Crystal  Symmetry  Case  Functional  Result
cubic aluminum  Fm-3m, No. 225  Ti on Al's site at the 1/2⟨110⟩ 60° dislocation, Burgers vector 1/2⟨110⟩, line along ⟨110⟩, glide plane (111), one defect per 8.5 Å of line  PBEsol  distance from Ti to its nearest atom (at the core) 2.69 Å; Löwdin charge of Ti (at the core) 0.46 e; distance of its best site from the core's centre 1.0 Å; excess Voronoi volume of its best site in the clean core -1.8 %
cubic platinum  Fm-3m, No. 225  Ti on Pt's site at the 1/2⟨110⟩ edge dislocation, Burgers vector 1/2⟨110⟩, line along ⟨112⟩, glide plane (111), one defect per 9.6 Å of line  PBEsol  distance from Ti to its nearest atom (in the bulk) 2.73 Å; Löwdin charge of Ti (in the bulk) 0.35 e